r2SCAN meta-GGA gives the (112̄0) surface plane of trigonal Sc₃ZrTc₈ [P3m1, No. 156] a surface energy per unit area of 2.45 J/m².
r2SCAN meta-GGA predicts that the (001) surface plane of monoclinic Pb₂Re₂O₉ [C2/c, No. 15] has a surface energy per unit area of 0.11 J/m².
r2SCAN meta-GGA predicts that the (010) surface plane of orthorhombic TaMoNiB₂ [Imm2, No. 44] (NM calculation) has a surface energy per unit area of 3.21 J/m².
r2SCAN meta-GGA gives the (110) surface plane of tetragonal TaBeB [I4₁md, No. 109] a surface energy per unit area of 3.78 J/m².
r2SCAN meta-GGA predicts that the (110) surface plane of cubic Ba₂HgTaO₆ [Fm3̄m, No. 225] has a surface energy per unit area of 0.84 J/m².
r2SCAN+rVV10 gives the (0001) surface plane of hexagonal KGeAs [P6₃mc, No. 186] a surface energy per unit area of 0.56 J/m².
r2SCAN meta-GGA predicts that the (112̄0) surface plane of rhombohedral ThVN₃ [R3c, No. 161] has a surface energy per unit area of 1.39 J/m².
r2SCAN+rVV10 gives the (112̄0) surface plane of rhombohedral MgCdS₂ [R3m, No. 160] a surface energy per unit area of 0.61 J/m².
r2SCAN+rVV10 gives the (001) surface plane of monoclinic CsGa₆Sb₇ [P2₁, No. 4] a surface energy per unit area of 0.24 J/m².
r2SCAN+rVV10 predicts that the (40-3) surface of Tb2OBr3 [C2/m] has a surface energy per unit area of 0.19 J/m².
r2SCAN+rVV10 predicts that the (100) surface plane of orthorhombic (O₂)NbF₆ [Immm, No. 71] (remark: perhaps lowered by a distortion) has a surface energy per unit area of 0.10 J/m².
r2SCAN+rVV10 gives the (111̄) surface plane of triclinic (C₂H₆)(CH₄)(HCl)₂(PBrF₂) [P1, No. 1] (remark: perhaps lowered by a distortion) a surface energy per unit area of 0.09 J/m².
r2SCAN meta-GGA gives the (101̄2) surface plane of hexagonal PdBi [P6₃/mmc, No. 194] a surface energy per unit area of 0.76 J/m².
r2SCAN+rVV10 predicts that the (011̄5) surface plane of rhombohedral SnBi₂Sb₂ [R3̄m, No. 166] has a surface energy per unit area of 0.43 J/m².
r2SCAN meta-GGA predicts that the (111) surface plane of monoclinic Hg₂As₃P [C2, No. 5] (remark: may be polar) has a surface energy per unit area of 0.37 J/m².
r2SCAN+rVV10 predicts that the (010) surface plane of orthorhombic beryllium silicon nitride has a surface energy per unit area of 2.81 J/m².
DFT (PBEsol) gives the (011) surface plane of orthorhombic Cr₅C₄N [Amm2, No. 38] (NM calculation) a surface energy per unit area of 3.83 J/m².
r2SCAN+rVV10 predicts that the (011) surface of PbHfS3 [Cmcm] has a surface energy per unit area of 0.53 J/m².
r2SCAN+U gives the (001) surface plane of orthorhombic nickel gallate [Imma, No. 74] (remark: may be polar) a surface energy per unit area of 1.91 J/m².
r2SCAN meta-GGA predicts that the (110) surface plane of cubic Co₄Be₃Si [Im3̄m, No. 229] (NM calculation) has a surface energy per unit area of 2.97 J/m².
DFT (PBEsol) predicts that the (11-23) surface of Mo2SiAs [P-6m2] has a surface energy per unit area of 2.36 J/m².
r2SCAN meta-GGA predicts that the (202̄1) surface plane of hexagonal HfVN₃ [P6₃/mmc, No. 194] has a surface energy per unit area of 1.15 J/m².
r2SCAN meta-GGA gives the (001) surface plane of monoclinic MgCdZn₂P₄ [P2₁, No. 4] a surface energy per unit area of 0.61 J/m².
r2SCAN meta-GGA predicts that the (011̄5) surface plane of rhombohedral NaTeO₃ [R3, No. 146] has a surface energy per unit area of 0.39 J/m².